Calculated properties

Calculations on cubic ReNbTa2 [Fm-3m, #225] with PBEsol yield a density of states within about 0.2 eV of the Fermi level of 0.729 states/eV per atom, a mean Fermi velocity of 6.459 10⁵ m/s, a Drude plasma energy (mean over directions) of 7.721 eV and a resistivity times mean free path, ρλ (mean over directions) of 6.466 10⁻¹⁶ Ω m². With PET-OMAD-S+D3(BJ) (machine-learned potential), we obtain for hexagonal bismuth selenide iodide [P63mc, #186] a shear modulus (Hill average) of 14.38 GPa, a Young's modulus (Hill average) of 36.94 GPa, an elastic constant C11 of 49.09 GPa, an elastic constant C12 of 21.77 GPa, an elastic constant C13 of 18.89 GPa and an elastic constant C33 of 41.67 GPa. With r2SCAN+rVV10, we obtain for monoclinic ordered W0.5Mo0.5Te1.25Se0.75 [Pm, #6] a formation energy of -0.35 eV per atom. Calculations on tetragonal NiCs2F5 [P4/mmm, #123] with PBEsol yield a transverse speed of sound in a polycrystal of 1.841 km/s and an elastic Debye temperature of 223.1 K. With HSE06, we obtain for In3AlPSb3 [R3m] (on the lattice of Ga3AlPSb3) (remark: doubtful) a calculated smallest direct gap of 0.249 eV. With PET-OMat-S (machine-learned potential), we obtain for BaFeO3 [Pm-3m] (-0.75% biaxial strain in the (001) plane) an energy relative to the unstrained cell of 1.069 meV/atom and a mean in-plane stress, positive in tension of -1.733 GPa. Calculations on orthorhombic ReBaN3 [Cmcm, #63] with PBEsol yield a formation energy of -0.45 eV per atom. Calculations on cubic ZnNiRuZr [F-43m, #216] with optB88-vdW yield a volume of 15.0 Å³ per atom. With HSE03, we obtain for tetragonal Au2NiSc3 [P4/mmm, #123] a calculated band gap of 0.00 eV. With HSE06+D3(BJ), we obtain for trigonal TaTi2S5Se [P3m1, #156] (P = 1.5 GPa) a density of states within about 0.2 eV of the Fermi level of 0.231 states/eV per atom. With PET-MAD-S 1.6 (machine-learned potential), we obtain for orthorhombic B3N2P [Imm2, #44] (-0.5% (100) biaxial strain) a mean lattice thermal conductivity at 300 K of 136.7 W/(m K) and a mean lattice thermal conductivity at 300 K with a single isotope of each element of 151.3 W/(m K). Calculations on triclinic Bi3SbP4S4 [P1, #1] with rVV10 yield a formation energy of -0.12 eV per atom. With BEEF-vdW, we obtain for tetragonal Cu2BeCl4 [I-42m, #121] a hole mass (harmonic mean over directions) of 2.717 m_e. Calculations on monoclinic BiNa5F8 [C2/m, #12] with HSE12s+SOC yield a calculated band gap of 5.66 eV. Calculations on monoclinic Hg3Cd3Se2Te4 [Cm, #8] with r2SCAN+rVV10 yield a formation energy of -0.37 eV per atom. Calculations on tetragonal Fe2Pb2OS2F2 [I4/mmm, #139] with PBEsol yield a lowest optical phonon at the zone centre (negative if imaginary) of 40.65 cm⁻¹.